Compound  Space group  Functional  Density [g/cm³]  Energy above competing phases [meV/atom]  Cohesive energy [eV/atom]  States at Fermi level [per eV per atom]
Sc2NiGe6  No. 65  r2SCAN meta-GGA  6.23  46  4.43  0.29
Gd3Ni2B2N3  No. 139  r2SCAN meta-GGA  8.73  -3  6.09  0.28